Q: What does transition-state theory on optB88-vdW//r2SCAN+rVV10 (no better than guessing on published processes) give for the initial uptake of Mo(C6H6)2 with no inhibitor on TiN(111) bearing a full monolayer of O on the next N sites, one third of them capped with H, vs. amorphous SiO2 at 4.1 OH/nm² (under 10 Pa of precursor) (remark: r2SCAN+rVV10 missed its lab check on sticking probabilities; first steps on ideal surfaces, not a film's selectivity; one patch of a glass that a learned potential made; the limits are for a further step that takes 1 s or no time; the slab has a lower form; this approach missed its lab check on selectivity; uptake on SiO2 may be too low; uptake on oxidised TiN may be too low)?
A: The lower bound on log10 of the oxidized TiN:SiO2 uptake-rate ratio at 150 °C is -10.9, the lower bound on log10 of the oxidized TiN:SiO2 uptake-rate ratio at 250 °C is -8.9, the lower bound on log10 of the oxidized TiN:SiO2 uptake-rate ratio at 350 °C is -7.4, the upper limit of the common logarithm of the ratio of the uptake rate on oxidized TiN to that on SiO2 at 150 °C is -7.5, the upper limit of the common logarithm of the ratio of the uptake rate on oxidized TiN to that on SiO2 at 250 °C is -3.2 and the upper limit of the common logarithm of the ratio of the uptake rate on oxidized TiN to that on SiO2 at 350 °C is -0.3.